[DFT-r2SCAN] lithium barium selenide Li2BaSe2 (P-3m1): atomic volume = 25.6 A^3/atom